Computed values

| Formula | Case | Functional | Remark | Segregation energy from a substitutional site in bulk Mo (negative if bound) (most stable site) [eV] |
|---|---|---|---|---|
| Cl at the Σ19 (116)[1-10] symmetric tilt grain boundary in bcc Mo | one solute atom per 0.61 nm² | RPBE | the same calculation in r2SCAN missed its lab check | -2.79 |